Ti2NbVS8 [Pmmm], +4.5% shear strain between [010] and [100] by PBE -> average nearest-neighbor distance 2.362 Å, shortest S nearest-neighbour distance 2.313 Å, longest center-to-vertex distance in the S coordination polyhedron 2.548 Å
Zn2SeTe [Pm], -2.25% biaxial strain in the (001) plane, other dimensions held by r2SCAN -> average nearest-neighbor distance 2.469 Å, shortest Te nearest-neighbour distance 2.572 Å, longest center-to-vertex distance in the Te coordination polyhedron 2.606 Å
Mo2ReS3Se3, sheet, -1.5% biaxial strain in its plane by r2SCAN -> average nearest-neighbor distance 2.421 Å, separation of the outermost nuclei along the surface normal 3.381 Å, shortest Se nearest-neighbour distance 2.513 Å, longest center-to-vertex distance in the Se coordination polyhedron 2.539 Å
Al2Ag3In3 [P-6m2], on the lattice of Mg2Ag3In3 by PBE -> average nearest-neighbor distance 2.979 Å, mean distance d_avg of the 12 nearest atoms from the Al site 3.082 Å
SnSi7 [Pm], on the lattice of GeSi7 by PBE -> average nearest-neighbor distance 2.345 Å, mean distance d_avg of the 4 nearest atoms from the Sn site 2.513 Å
LaTiAsO6 [P312], on the lattice of LaTiSbO6 by PBE -> average nearest-neighbor distance 1.984 Å, mean distance d_avg of the 6 nearest atoms from the As site 1.901 Å
CdSnSe2 [P4mm], on the lattice of CdSnS2 by rev-vdW-DF2 -> average nearest-neighbor distance 2.774 Å, mean distance d_avg of the 4 nearest atoms from the Se site 2.814 Å
CdZnO2 [P4mm], on the lattice of SnZnO2 by r²SCAN+rVV10 -> average nearest-neighbor distance 2.005 Å
SrCaZrMoO6 [Pmmm], on the lattice of SrCaZrMnO6 by PBEsol -> average nearest-neighbor distance 2.105 Å, mean distance d_avg of the 6 nearest atoms from the Mo site 1.940 Å
HfZr2SiO8 [Pmm2], on the lattice of HfZr2TiO8 by PBE -> average nearest-neighbor distance 2.013 Å, mean distance d_avg of the 4 nearest atoms from the Si site 1.953 Å
BaCaNb2O6 [P4/mmm], +1.5% biaxial strain in the (110) plane, other dimensions held by PBEsol -> average nearest-neighbor distance 2.186 Å, shortest Ca nearest-neighbour distance 2.819 Å, longest center-to-vertex distance in the Ca coordination polyhedron 2.894 Å
W2MoSi6 [C2/m], +1% biaxial strain in the (010) plane, other dimensions held by r2SCAN -> average nearest-neighbor distance 2.605 Å, shortest Si nearest-neighbour distance 2.595 Å, longest center-to-vertex distance in the Si coordination polyhedron 2.652 Å
ZrPI, sheet, +2% biaxial strain in its plane by PBEsol -> average nearest-neighbor distance 2.701 Å, separation of the outermost nuclei along the surface normal 3.174 Å, shortest P nearest-neighbour distance 2.531 Å, longest center-to-vertex distance in the P coordination polyhedron 2.531 Å
Bi2Te2Se, 2D form, +1.5% biaxial strain in its plane by LDA -> average nearest-neighbor distance 3.022 Å, separation of the outermost nuclei along the surface normal 7.037 Å, shortest Se nearest-neighbour distance 3.055 Å, longest center-to-vertex distance in the Se coordination polyhedron 3.055 Å
CrAl2N3 [Pmmn], on the lattice of TiAl2N3 by PBEsol -> average nearest-neighbor distance 2.039 Å, mean distance d_avg of the 6 nearest atoms from the Cr site 2.075 Å
Bi2Se2Te, sheet, -1% biaxial strain in its plane by PBE -> average nearest-neighbor distance 2.957 Å, separation of the outermost nuclei along the surface normal 7.384 Å, shortest Te nearest-neighbour distance 3.254 Å, longest center-to-vertex distance in the Te coordination polyhedron 3.254 Å